DFT results

clean anatase-TiO₂(101) slab, surface Ti atom (bonded to 5 O, and to N of the adsorbate; 0.7 Å below the adsorbate-free surface's top heavy atom; one of 2 alike) beside intact adsorbed SiMe2(NMe2)2, adsorbate coverage of 0.86 per nm² by r²SCAN ΔSCF on r²SCAN+rVV10 geometries (remark: its lab check passed, but had no case like this; less sure for a transition metal in a compound) -> initial-state part of the Ti 2p3/2 shift (relative to the substrate's own line) -0.12 eV
amorphous InGaZnO₄ generated with a cooling rate of 270 K/ps, O atom (bonded to 1 In, 1 Ga and 1 Zn; 2.03 Å from the defect) at interstitial H (charge +1; as a hydroxyl; nearest metals Zn at 2.3 Å, Zn at 2.6 Å, In at 2.7 Å, Ga at 2.7 Å and Zn at 2.7 Å) by r2SCAN (remark: such values missed their lab check; a learned potential made the glass) -> quadrupole coupling C_Q of ¹⁷O 5.55 MHz, field-gradient asymmetry η 0.24
wurtzite AlN (P63mc), interstitial H next to interstitial N, charge +1, C1 symmetry, local vibrational mode: the 2nd highest of 4, a bend or wag of H across its bond to N by PBEsol at r²SCAN's lattice -> harmonic wavenumber 1476 cm-1
monoclinic ZrO₂ (P2₁/c), Pt(Zr), M_tot = 2 μ_B at q = +2, M_tot = 1 μ_B at q = +1 by HISS (remark: the same atoms are lower as another defect; the host also self-traps holes; such values missed their lab check) -> vertical photoionization energy (hole release from charge +2) 1.53 eV